Computed values

We ran r²SCAN with HSE06's shift on a-HfO$_2$-TeO$_2$ (molar ratio 13:87) (remark: a learned potential made the glass) and found that its calculated E$_g$ (Tauc) is 3.65 eV and its n at 633 nm is 2.160.